Computed values

Crystal	Symmetry	Theory	Remark	Formation energy [eV atom⁻¹]
NiSiP2	Ima2	BEEF-vdW	doubtful: it includes the strain energy of another functional's geometry	-0.21
TiSnPt3Se10	P3m1	PET-OMat-S (machine-learned potential)	doubtful: it includes the strain energy of another functional's geometry	-0.51
Sr2Pd3AuBi4	P-4m2	r2SCAN+SOC	doubtful: it includes the strain energy of another functional's geometry	-0.55
CoMn2Cr	Fm-3m	MS-PBEl	doubtful	-0.18
IrTl2SbO8	Cmmm	AM05	doubtful: it includes the strain energy of another functional's geometry	-0.80
Sn4HfSe10	P-3m1	r2SCAN+rVV10	-	-0.66
Fe9Se8	Fm-3m	SevenNet-l3i5 (machine-learned potential)	-	-0.15
Ni2PdCo7	P3m1	mBEEF	doubtful: it includes the strain energy of another functional's geometry	0.01
C13H9BrN2O2S	P21/c	r2SCAN+D3(BJ)	-	-0.11
Zn5Pb2S5Se2	R3m	r²SCAN	-	-0.74
Ru4NbGe3	Pmmm	r²SCAN	-	-0.25
SrAg2GeS3Se	P21	vdW-DF3-opt2	doubtful: it includes the strain energy of another functional's geometry	-0.80